Computed values

compound & case & functional & min. Sn–water bond length [Å] & greatest tin–oxygen bond length to an aqua ligand [Å] \\
\hline
solution-phase [Sn(H$_2$O)$_6$]⁴⁺ in H2O & octahedral, spin multiplicity 1 & B3LYP-D4/C-PCM with no outer waters & 2.082 & 2.093 \\